Calculated properties

Calculations on CdSnSe2 (P4/nmm) with rev-vdW-DF2 yield an average DOS within approximately ±0.2 eV of the Fermi level of 0.263 states/eV per atom. With DFT-PBEsol, we obtain for Zn3SeTe2 (P3m1) (+2% biaxial strain in (0001), no Poisson relaxation) a CBM effective mass of 0.08 m_e. With SevenNet-l3i5 (machine-learned potential), we obtain for NbMnFe4 (P-6m2) a formation energy from the elements of -0.08 eV/atom. Calculations on TiSi (Cmmm) (-0.5% equibiaxial strain in (010)) with MACE-MPA-0 (machine-learned potential) yield an average volume per atom of 14.4 A^3/atom. With DFT-PBEsol, we obtain for Co9PtNi2 (P4/mmm) (+3% biaxial strain in the (001) plane) an average volume per atom of 11.0 A^3/atom. Calculations on Ga5AlP6 (Cm) with TPSS (remark: doubtful: it includes the strain energy of another functional's geometry) yield a formation energy from the elements of -0.45 eV/atom. Calculations on Bi2O2Se (I4/mmm) (under uniaxial strain of +1.5% in the [001] direction, other dimensions fixed) with DFT-PBE yield an average nearest-neighbor distance of 2.545 Å, a shortest Bi–X distance (X in the first shell) of 2.346 Å and a largest Bi–ligand distance in the first coordination shell of 2.346 Å. Calculations on ordered Ba0.5Ca0.5SnO3 (P4/mmm) (lattice fixed to that of BaPbSn2O6) with HSE06@PBE yield a theoretical minimum direct band gap of 2.973 eV.